Calculated properties

Formula	System	Theory	Remark	Result
CH2CH–TiSi2(131) adsorption system (Strukturbericht C54 substrate, Si/Ti termination, Miller indices in the a < b < c setting)	-	rev-vdW-DF2	this method missed its lab check	formation energy (against CH4(g) and H2(g)) 1.24 eV
nitrogen-on-oxygen substitutional defect in InGaZnO4 (amorphous, low density, 4.75 g/cm³)	oxygen position formerly bound to zinc (2.06 Å) and indium (2.07, 2.09 Å), electron chemical potential at the CBM, atomic references ½N2 and ½O2	HSE06 (relaxed in HSE06)	a learned potential made the glass; not checked against measurements, and a related check on crystals missed; one site in one model	formation energy (charge +1) 5.28 eV; formation energy (charge 0) 4.19 eV; formation energy (charge -1) 3.50 eV
interstitial F in amorphous In-Ga-Zn oxide (In:Ga:Zn = 1:1:2)	at a site where it rests at charge -1 as a fluoride ion, with F bonded to In at 2.15 Å, In at 2.19 Å, Zn at 2.20 Å, In at 2.28 Å, Fermi level at the conduction band minimum, against ½F2	r²SCAN	a learned potential made the glass; not checked against measurements; one site in one model	formation energy (charge -1) -2.68 eV
interstitial O in amorphous In-Ga-Zn oxide (In:Ga:Zn = 3:2:1)	at a site where it rests at charge 0 as a peroxide ion, with O bonded to In at 2.35 Å, In at 2.38 Å, In at 2.44 Å, and O bonded to In at 2.13 Å, In at 2.17 Å, In at 2.43 Å, Fermi level at the conduction band minimum, against ½O2	HSE	a learned potential made the glass; not checked against measurements, and a related check on crystals missed; a single hole may be bound too weakly; one site in one model	formation energy (charge -1) 0.19 eV
CH3C/Cu(111) adsorption system	-	optB88-vdW//rev-vdW-DF2	the same calculation in rev-vdW-DF2 missed its lab check	formation energy (against CH4(g) and H2(g)) 2.85 eV
B2 adsorbate on the Al/Sc-terminated Al3Sc(111) facet	-	RPBE//rev-vdW-DF2	the same calculation in rev-vdW-DF2 missed its lab check; the surface itself rearranges; an adsorbed atom has sunk below the surface	formation energy (against BH3(g) and H2(g)) -1.08 eV
F interstitial in 1:1:4 (In:Ga:Zn) amorphous In-Ga-Zn oxide	fluoride site in the -1 state, F–cation distances 2.02 Å (Zn), 2.07 Å (Zn), 2.23 Å (In), EF at the CB edge, w.r.t. ½F2	HISS	a learned potential made the glass; not checked against measurements; one site in one model	formation energy (charge -1) -3.68 eV
CH2C(C)OH adsorbed on Rh(211)	-	r2SCAN+rVV10//rev-vdW-DF2	the same calculation in rev-vdW-DF2 missed its lab check; the slab's lower magnetic state isn't used	formation energy (against CH4(g), H2O(g) and H2(g)) 2.79 eV
O interstitial in 3:1:1 (In:Ga:Zn) amorphous In-Ga-Zn oxide	at a site where it rests at charge 0 as a peroxide ion, with O bonded to In at 2.19 Å, In at 2.24 Å, and O bonded to Zn at 2.05 Å, In at 2.21 Å, In at 2.22 Å, Fermi level at the conduction band minimum, against ½O2	HISS	a learned potential made the glass; not checked against measurements, and a related check on crystals missed; one site in one model	formation energy (charge 0) 0.83 eV; formation energy (charge -2) -1.25 eV
missing O atom near the interface of an Al2O3 film on Al0.25Ga0.75N(0001)	depth 4.7 Å in a-Al2O3 from interface 2 with the N face (000-1) of Al0.25Ga0.75N, site with 3 Al neighbours, EF = EV(Al0.25Ga0.75N), referenced to isolated O2 molecules	HSE	one site in one model; a lower structure may be missing; not checked against measurements	formation energy (charge +2) 0.49 eV
ScI2 adsorbed on Sc/Si-terminated ScSi(010) (axes c < a < b)	-	RPBE//rev-vdW-DF2	the same calculation in rev-vdW-DF2 missed its lab check	formation energy (against Sc(s), HI(g) and H2(g)) -4.38 eV
CH2CHCCH2O/Ru(10-15) adsorption system	-	optB88-vdW//rev-vdW-DF2	the same calculation in rev-vdW-DF2 missed its lab check	formation energy (against CH4(g), H2O(g) and H2(g)) 2.68 eV
CH3CHC(ads) on β-Mo2N(001) (Mo/N-term.)	-	r2SCAN+rVV10//rev-vdW-DF2	the same calculation in rev-vdW-DF2 missed its lab check	formation energy (against CH4(g) and H2(g)) 2.01 eV
SiBrCH3 adsorbate on the Si termination of TiSi(210) (axis convention b < c < a)	-	RPBE//rev-vdW-DF2	the same calculation in rev-vdW-DF2 missed its lab check	formation energy (against CH4(g), SiH4(g), HBr(g) and H2(g)) -0.61 eV
SiH2OH adsorbed on the Si-terminated Mo5Si3(110) surface	-	optB88-vdW//rev-vdW-DF2	the same calculation in rev-vdW-DF2 missed its lab check	formation energy (against H2O(g), SiH4(g) and H2(g)) -2.13 eV
Al(CH3)2ClF adsorbed on the Al-terminated Al3Ti(110) surface	-	r2SCAN+rVV10//rev-vdW-DF2	the same calculation in rev-vdW-DF2 missed its lab check	formation energy (against Al(s), CH4(g), HCl(g), HF(g) and H2(g)) -3.07 eV
CH adsorbed on the Si-terminated (112) surface of tetragonal MoSi2 precovered with Si at 7.3 nm⁻²	slab cell with a surface area of 1.24 nm²	RPBE//rev-vdW-DF2	the same calculation in rev-vdW-DF2 missed its lab check on clean surfaces; the search may have missed a lower arrangement of the layer	formation energy (against CH4(g) and H2(g)) 1.54 eV
fluorine substituting for oxygen in amorphous indium gallium zinc oxide (In:Ga:Zn = 4:2:3)	O position with first-shell In at 2.07, 2.10, 2.17 Å in the undefected host, EF at the CB minimum, (1/2)F2 and (1/2)O2 as energy references	DD-PBE0	a learned potential made the glass; not checked against measurements; one site in one model	formation energy (charge +1) -1.10 eV
BO adsorbed on Al/Ir-terminated IrAl(110)	-	RPBE//rev-vdW-DF2	the same calculation in rev-vdW-DF2 missed its lab check	formation energy (against BH3(g), H2O(g) and H2(g)) -1.83 eV
(CH3)3CNH adsorbed on Si-terminated TaSi2(10-12)	-	RPBE//rev-vdW-DF2	the same calculation in rev-vdW-DF2 missed its lab check	formation energy (against CH4(g), NH3(g) and H2(g)) 2.87 eV
CHCCHCHCHC adsorbed at the Ru/Si-terminated (110) face of CsCl-type RuSi	-	optB88-vdW//rev-vdW-DF2	the same calculation in rev-vdW-DF2 missed its lab check	formation energy (against CH4(g) and H2(g)) 7.52 eV
carbon adatom on the (100) face of CoSi with both cobalt and silicon in the terminating layer	-	RPBE//rev-vdW-DF2	the same calculation in rev-vdW-DF2 missed its lab check; the surface itself rearranges	formation energy (against CH4(g) and H2(g)) 3.09 eV
self-trapped holes (peroxide, charge state +2) in amorphous In-Zn-O (In:Zn = 2:1)	within a few Å of a VBM O site (initial bond lengths: O–In 2.02 and 2.03 Å, O–Zn 2.34 Å), EF = E_CBM, vs. pristine film	HSE	a learned potential made the glass; not checked against measurements, and a related check on crystals missed; one site in one model; includes a lasting rearrangement of the glass	formation energy (charge +2) 2.14 eV
SiCl/Ni(111) adsorption system	-	rev-vdW-DF2	this method missed its lab check	formation energy (against SiH4(g), HCl(g) and H2(g)) -2.25 eV
CNH adsorbed on the Si-terminated NiSi2(111) surface	-	RPBE//rev-vdW-DF2	the same calculation in rev-vdW-DF2 missed its lab check	formation energy (against CH4(g), NH3(g) and H2(g)) 3.21 eV
cyclo[CH2CH2CHCHCH]* on W(110)	-	RPBE//rev-vdW-DF2	the same calculation in rev-vdW-DF2 missed its lab check	formation energy (against CH4(g) and H2(g)) 5.20 eV
N on O's site in amorphous In-Zn oxide (In:Zn = 1:2)	mean over sites, Fermi level at the conduction band minimum, against ½N2 and ½O2	HISS	a learned potential made the glass; not checked against measurements, and a related check on crystals missed	formation energy (charge +1) 5.68 eV; formation energy (charge -1) 3.88 eV
AlH(CH3)2Cl on the Al-terminated (001) surface of θ-phase CuAl2	-	r2SCAN+rVV10//rev-vdW-DF2	the same calculation in rev-vdW-DF2 missed its lab check; an adsorbate has partly split	formation energy (against Al(s), CH4(g), HCl(g) and H2(g)) -1.51 eV
Ir(EtCp) adsorbed on Si-terminated IrSi(011) (axes b < a < c)	-	RPBE//rev-vdW-DF2	the same calculation in rev-vdW-DF2 missed its lab check	formation energy (against Ir(s), CH4(g) and H2(g)) 7.21 eV
an interstitial N2 molecule in amorphous Ga-Zn oxide (Ga:Zn = 1:5)	at a site beside a void where it rests at charge 0 as an N2 molecule, with N bonded to no metal, and N bonded to Zn at 2.37 Å, Fermi level at the conduction band minimum, against N2 gas	HSE06 (relaxed in HSE06)	a learned potential made the glass; not checked against measurements; without dispersion; one site in one model	formation energy (charge 0) 1.71 eV
O adatom on Ir(111) precovered with 7.8 O atoms per nm²	slab cell with a surface area of 1.03 nm²	r2SCAN+rVV10//rev-vdW-DF2	the same calculation in rev-vdW-DF2 missed its lab check on clean surfaces	formation energy (against H2O(g) and H2(g)) 1.38 eV; change in adsorption energy from the clean surface (positive if weaker) 0.95 eV
substitutional N on the O site in amorphous In-Ga-O (In:Ga = 1:1)	O site, pre-defect bonds 1.88/1.93 Å to Ga and 2.17 Å to In, EF = EC, vs. ½N2 and ½O2	HSE	a learned potential made the glass; not checked against measurements, and a related check on crystals missed; one site in one model	formation energy (charge +1) 5.34 eV; formation energy (charge -1) 4.13 eV